Calculated properties

Q: What does r²SCAN give for the V-W-Mo compound VW₂Mo₅ [I4/mmm]?
A: The average Bader volume per V atom is 10.7 Å^3, the average Bader volume per W atom is 16.9 Å^3 and the average Bader volume per Mo atom is 15.8 Å^3.

Task: estimate the r²SCAN result for the lanthanum platinum silicide LaPt₂Si₃ [I4/mmm].
Answer: ε2^inter(0.5 eV) 37, ε2^inter(0.75 eV) 28, ε2^inter(1 eV) 24, ε2^inter(1.25 eV) 15, ε2^inter(1.5 eV) 12 and ε2^inter(2 eV) 13

Q: What does r²SCAN give for Sr3Mg2In7 [R-3m]?
A: The ε2^inter(3 eV) is 9.4 and the ε2^inter(5 eV) is 3.1.

Task: estimate the r²SCAN+rVV10 shifted to the HSE06 gap result for ordered Cs₀.₅K₀.₅GaCl₄ [R-3].
Answer: long-wavelength refractive index 1.64, clamped-ion dielectric permittivity ε(∞) 2.70, index of refraction at 589 nm 1.66, long-wavelength birefringence 0.002, birefringence at 589 nm 0.002 and reciprocal dispersive power 47

Q: What does r²SCAN+rVV10 give for Cs₂PdSeS [Imm2]?
A: The number of electrons in occupied 3p states per S atom is 4.9 and the centroid of the occupied S 3p PDOS (E_VBM = 0) is -2.34 eV.

Q: What does r²SCAN give for ordered CsHg₀.₅Zn₁.₅F₆ [C2/m]?
A: The absolute local spin moment on Hg including SOC is 0.31 μ_B.

Q: What does r²SCAN give for the strontium copper silver germanide SrCuAgGe₂ [I-4m2]?
A: The Ge NQCC (absolute value) is 23.0 MHz and the highest zero-field quadrupole resonance frequency of the Ge nuclei is 3.82 MHz.

Q: What does r²SCAN give for Y2MgRh4Si3 [P-4m2]?
A: The shortest Rh–Si bond length is 2.36 Å, the shortest Mg–Rh bond length is 2.51 Å and the shortest Y–Rh bond length is 3.09 Å.

Q: What does r²SCAN give for the rubidium silver bismuth fluoride RbAgBiF₅ [C2/c]?
A: The electric field gradient (EFG) Vzz at bismuth nuclei is 19.3 ×10²¹ V/m², the EFG asymmetry (Bi) is 0.35, the Bi NQCC (absolute value) is 197 MHz and the highest zero-field quadrupole resonance frequency of the Bi nuclei is 32.5 MHz.

Task: estimate the r²SCAN+rVV10 result for Fr2AgScCl6 [Fm-3m].
Answer: me* (DOS) 21 m0, conduction band effective density of states Nc at 300 K 2.4e+21 cm^-3, ΔE to next CB 0.00 eV, effective mass of a hole (m*h) 1.2 m0, effective hole mass for density of states calculations 9.0 m0 and effective density of states in the valence band at 300 K 6.8e+20 cm^-3

Task: estimate the HSE06 result for W₂MoTe₄Se₂ [P3m1].
Answer: calculated band gap 0.41 eV

Q: What does r²SCAN give for the Sc-Mg-In compound Sc₅MgIn₄ [Pmmm]?
A: The average net Bader charge per Sc atom is 1.20 e and the average net Bader charge per In atom is -1.45 e.

Q: What does r²SCAN give for the magnesium cobalt silicide MgCo₂Si [P4/mmm]?
A: The shortest Co–Si bond length is 2.35 Å and the shortest Mg–Co bond length is 2.63 Å.

Task: estimate the r²SCAN result for SrAgGa [P-6m2].
Answer: electric field gradient (EFG) Vzz at strontium nuclei -2.01 ×10²¹ V/m², EFG asymmetry (Sr) 0.00, Sr NQCC (absolute value) 14.8 MHz, highest zero-field quadrupole resonance frequency of the Sr nuclei 2.47 MHz, electric field gradient (EFG) Vzz at silver nuclei 14.2 ×10²¹ V/m² and EFG asymmetry (Ag) 0.00

Task: estimate the r²SCAN result for the copper tantalum sulfide CuTaS₂ [P6₃mc].
Answer: density of states at the Fermi level 0.022 per eV per atom

Task: estimate the r²SCAN+U shifted to the HSE06 gap result for ordered Na₁.₅Li₁.₅TiF₆ [P-1].
Answer: absorption threshold for vertical transitions at α = 10 μm⁻¹ 8.20 eV, direct optical absorption coefficient α at λ = 589 nm 0.00 per μm and ideal solar cell efficiency η (thickness L = 0.5 μm, direct absorption) 0.2 %

Task: estimate the r²SCAN result for ordered K₀.₅Li₀.₅YO₂ [Cmcm].
Answer: electron effective mass me* along the a direction 0.49 m0, electron mass parallel to the b-axis 0.98 m0 and me* along c 1.9 m0

Q: What does r²SCAN give for the lanthanum germanide LaGe₃ [R-3m]?
A: The plasma frequency is 5.12 eV, the Fermi-surface rms average of vF is 7.14 ×10⁵ m/s, the ρλ is 14.8 ×10⁻¹⁶ Ω m², the min. plasma freq. is 4.08 eV, the maximum plasma frequency is 6.74 eV and the resistivity–mean free path product along the best axis is 9.66 ×10⁻¹⁶ Ω m².

Q: What does r²SCAN+rVV10 give for La2AgGaSe5 [Cmc21]?
A: The electron effective mass me* along the a direction is 0.17 m0, the me* along c is 1.0 m0 and the electron mass parallel to the b-axis is 2.4 m0.

Task: estimate the r²SCAN+U result for YCr4Cm3O12 [Pm].
Answer: net magnetisation 7 μB per formula unit and saturation magnetic polarisation Js 0.36 T

Task: estimate the r²SCAN result for Ti5Co6Ga [Immm].
Answer: bulk modulus K 167 GPa

Q: What does r²SCAN give for the zirconium tungsten gallium carbide Zr₄W₂Ga₃C₃ [C2/c]?
A: The electric field gradient (EFG) Vzz at tungsten nuclei is -3.06 ×10²¹ V/m² and the EFG asymmetry (W) is 0.32.

Q: What does r²SCAN give for the Co-Ni-Pt compound Co₂Ni₂Pt₃ [C2/m]?
A: The atomic volume is 12.8 Å3/atom.

Q: What does r²SCAN give for the Y-Zr-Fe compound YZrFe₁₀ [Pmmm]?
A: The number of electrons in occupied 4d states per Y atom is 2.3, the Y 4d-band center vs. EF (occupied states) is -2.21 eV, the number of electrons in occupied 4d states per Zr atom is 3.1, the Zr 4d-band center vs. EF (occupied states) is -2.33 eV, the number of electrons in occupied 3d states per Fe atom is 6.8 and the Fe 3d-band center vs. EF (occupied states) is -2.41 eV.

Q: What does r²SCAN give for K2NaLiS2 [Ibam]?
A: The me* (DOS) is 0.34 m0, the conduction band effective density of states Nc at 300 K is 5e+18 cm^-3, the ΔE to next CB is 1.08 eV, the effective mass of a hole (m*h) is 2.4 m0, the effective hole mass for density of states calculations is 4.7 m0 and the effective density of states in the valence band at 300 K is 2.5e+20 cm^-3.

Q: What does HSE06 give for the copper iron selenide CuFe₂Se₄ [Fd-3m]?
A: The calculated band gap is 0.00 eV.

Q: What does r²SCAN give for the Zr-Au-Al compound Zr₂Au₃Al₂ [C2/m]?
A: The perceptual lightness L* is 79, the CIELAB red-green coordinate a* is -1, the CIELAB b* (+ yellow, − blue) is 2 and the CIELAB chroma is 2.

Q: What does r²SCAN give for the Pt-Zn-Ga compound Pt₅Zn₂Ga [Pbam]?
A: The Ga NQCC (absolute value) is 24.2 MHz and the highest zero-field quadrupole resonance frequency of the Ga nuclei is 12.5 MHz.

Task: estimate the r²SCAN+rVV10 result for C₅H₅CuIN₃O [C2/c].
Answer: C44 6.7 GPa, C55 7.8 GPa, C66 2.0 GPa, C15 -4.0 GPa, C25 3.2 GPa and C35 3.2 GPa

Q: What does r²SCAN+rVV10 shifted to the HSE06 gap give for the cesium thallium tin bromide Cs₂TlSn₂Br₇ [I4/mmm]?
A: The RI at 589 nm (polarization ⊥ c) is 2.66 and the refractive index at 589 nm for light polarized along c is 2.35.

Q: What does r²SCAN give for lutetium carbodiimide [R32]?
A: The effective mass of electrons in the (001) plane is 3.7 m0 and the me* along c is 0.96 m0.

Q: What does r²SCAN give for BiAm3O3 [C2/m]?
A: The DOS at EF with SOC is 0.76 per eV per atom.